[r2SCAN+D3(BJ)] N₄NaScZn₄ (space group #10), (100) face, 11.5 Å film: ionization energy = 3.71 eV
[PBE+D3(BJ)] CuPt-ordered AsGa₂P (space group #160), (11-20) face, 5.9 Å film: ionization energy = 5.15 eV